First-principles data

According to DFT-HSE06, tetragonal AlCu2Ni (space group I-4m2) has a formation energy of -0.28 eV per atom.

At the TM level, orthorhombic AuCo2Fe2Ti (space group Imm2) (remark: doubtful: it includes the strain energy of another functional's geometry) shows a formation energy of -0.16 eV per atom.

According to DFT-HSE06, orthorhombic Cu2MoRh4W (space group Cmmm) has a formation energy of -0.19 eV per atom.

According to r²SCAN+rVV10, orthorhombic Co2In3Mn (space group Cmmm) has a formation energy of -0.04 eV per atom.

As measured, AlNi3 (Pm-3m) has a formation enthalpy of -150.8 kJ/mol, or -0.3907 eV/atom (298 K). At the DFT (LDA) level, D022 AlNi3 shows a formation energy of -0.44 eV per atom.

At the DFT (LDA) level, monoclinic Ag6Si (space group C2/m) (remark: doubtful: it includes the strain energy of another functional's geometry) shows a formation energy of 0.09 eV per atom.

According to RPA@r²SCAN, MgOBr (space group C2/m) has a formation energy of -1.80 eV per atom.

According to DFT-PBEsol, tetragonal AsAu2BBa (space group I4mm) has a formation energy of -0.23 eV per atom.